First-principles data

Crystal  Space group  Case  Method  Remark  Result
Si4O5N2 on (001)-oriented Si  -  O atom (bonded to 2 Si at 1.64 to 1.65 Å with an angle of 153°; 2.5 Å from the defect's centre; 4.4 Å into the amorphous Si4O5N2 from the other interface) at a Si dangling bond (backed by two N and one O) with added OH (charge 0; 4.2 Å into the amorphous Si4O5N2 from the interface) in a stack  HSE06 ΔSCF  atoms' shifts narrowly missed their lab check; one small model of the interface  oxygen 1s binding energy minus its average over the interior of the amorphous Si4O5N2 lacking the defect 0.35 eV
amorphous HfO2 film on amorphous Al2O3  -  O atom (bonded to 4 Hf at 2.00 to 2.37 Å; 2.2 Å from the defect's centre; 2.2 Å into the amorphous HfO2 from the interface) at an O vacancy (charge 0; 0.5 Å into the amorphous HfO2 from the interface) in a stack  r2SCAN ΔSCF on HSE06 geometries  atoms' shifts narrowly missed their lab check; one small model of the interface  O 1s core-level shift (CLS) referenced to the same atom in the defect-free cell 0.39 eV
amorphous In-Zn oxide (In:Zn = 1:5)  -  O atom (of a hydroxyl; neighbours Zn at 1.97 Å (which has 5 O), Zn at 2.05 Å (5 O), Zn at 2.09 Å (5 O); H at 0.969 Å; 0.97 Å from the defect) at interstitial H (charge +1; as a hydroxyl; nearest metals Zn at 2.4 Å, Zn at 2.5 Å, Zn at 2.5 Å, Zn at 2.6 Å and Zn at 2.6 Å)  HSE06 ΔSCF on r2SCAN geometries  a learned potential made the glass; includes a lasting rearrangement of the glass; without the cell's charged background, about 0.2 eV higher per unit of positive charge  core-electron binding energy shift ΔCEBE of O 1s from the O mean in the defect-free film 1.27 eV
amorphous oxide of In and Zn in the atomic ratio 1:2  -  O atom (neighbours Zn at 1.97 Å (which has 4 O), Zn at 1.97 Å (5 O), In at 2.16 Å (5 O), In at 2.21 Å (5 O); 3.61 Å from the defect) at an O vacancy (charge +2; the missing O was bonded to 2 In and 2 Zn; nearest metals Zn at 2.1 Å, Zn at 2.3 Å, In at 2.4 Å, In at 2.4 Å and Zn at 2.8 Å)  HSE06 ΔSCF on r2SCAN geometries  not checked against measurements; a learned potential made the glass; includes a lasting rearrangement of the glass; without the cell's charged background, about 0.2 eV higher per unit of positive charge  core-electron binding energy shift ΔCEBE of O 1s from the O mean in the defect-free film -0.11 eV
amorphous oxide of In and Zn in the atomic ratio 2:1  -  O atom (neighbours In at 2.10 Å (which has 5 O), In at 2.11 Å (5 O), In at 2.14 Å (5 O); 2.44 Å from the defect) at an O vacancy holding two H (charge 0; as two H on metals; the missing O was bonded to 4 In; nearest metals In at 2.1 Å, In at 2.3 Å, In at 2.4 Å, In at 2.8 Å and Zn at 3.7 Å)  HSE06 ΔSCF on r2SCAN geometries  not checked against measurements; a learned potential made the glass  core-electron binding energy shift ΔCEBE of O 1s from the O mean in the defect-free film -0.26 eV
a-SiO2 on (001)-oriented β-Ga2O3  -  O atom (bonded to 3 Ga at 1.82 to 1.95 Å; 5.1 Å into the β-Ga2O3 from the interface) in a stack  PBEsol ΔSCF on HSE06 geometries  atoms' shifts narrowly missed their lab check; one small model of the interface  ΔEB(O 1s) relative to the average inside β-Ga2O3 -0.36 eV; initial-state part of the O 1s shift (relative to the mean line inside the β-Ga2O3) -0.37 eV; final-state (screening) part of the O 1s shift (relative to the mean line inside the β-Ga2O3) 0.01 eV
amorphous indium gallium zinc oxide with an atomic ratio of In:Ga:Zn = 1:3:2  -  O atom (of a hydroxyl; neighbours Ga at 1.87 Å (which has 4 O), In at 2.20 Å (5 O); H at 0.975 Å; 0.97 Å from the defect) at interstitial H (charge +1; as a hydroxyl; nearest metals Ga at 2.4 Å, In at 2.6 Å, Ga at 2.7 Å, Zn at 2.9 Å and Ga at 3.2 Å)  r2SCAN ΔSCF  a learned potential made the glass; without the cell's charged background, about 0.2 eV higher per unit of positive charge  core-electron binding energy shift ΔCEBE of O 1s from the O mean in the defect-free film 1.63 eV
monoclinic HfO2(001) on amorphous SiO2  -  O atom (bonded to 2 Si at 1.67 to 1.71 Å and 1 Hf at 2.79 Å; 5.0 Å from the defect's centre; 1.1 Å into the amorphous SiO2 from the interface) at an O vacancy (charge +2; 2.5 Å into the monoclinic HfO2 from the interface) in a stack  HSE06 ΔSCF  atoms' shifts narrowly missed their lab check; one small model of the interface; includes this model's interface dipole  O 1s core-electron binding energy (CEBE) minus its mean inside the monoclinic HfO2 without the defect 2.21 eV
amorphous Al2O3 film on amorphous InGaZnO4  -  O atom (bonded to 3 Al at 1.76 to 1.86 Å; 3.8 Å from the defect's centre; 4.6 Å into the amorphous Al2O3 from the interface) at an O vacancy with added 2 F (charge 0; 2.3 Å into the amorphous Al2O3 from the interface) in a stack  HSE06 ΔSCF  atoms' shifts narrowly missed their lab check; one small model of the interface  oxygen 1s binding energy minus its average over the interior of the amorphous Al2O3 lacking the defect -0.11 eV
fluorinated wurtzite ZnO(10-10), with 11.9 F per nm²  -  O atom (bonded to Ru, and to Zn of the surface) of intact adsorbed RuO4, coverage 0.75 per nm²  HSE06 ΔSCF on r2SCAN+rVV10 geometries  not checked against measurements; the surface is metastable, as it has a lower form; less sure, as electrons probably drifted into a level that the hole pulls down  O 1s binding energy shift relative to O bonded to Ru in gas-phase RuO4 -0.89 eV
β-Ga2O3  C2/m, No. 12  S_O, charge +4, on the O site with 3 Ga at 1.84 to 1.94 Å, atom: O with 1 S at 1.58 Å and 1 Ga at 1.98 Å, 1.6 Å from the defect  PBEsol ΔSCF on r2SCAN geometries  such values missed their lab check; metastable, as the same atoms form a lower defect  ΔEB(O 1s) relative to the same site in the perfect lattice 3.39 eV; O 1s core-level binding energy shift relative to the average over O sites in the perfect crystal 3.17 eV
rutile GeO2  P42/mnm  F on O's site next to Si on Ge's site, charge +1, atom: O with 1 Si at 1.70 Å and 2 Ge at 1.89 Å, 1.7 Å from the defect  HSE06 ΔSCF on r2SCAN geometries  such values missed their lab check  binding-energy shift of the O 1s photoemission peak from its position in the defect-free material 0.85 eV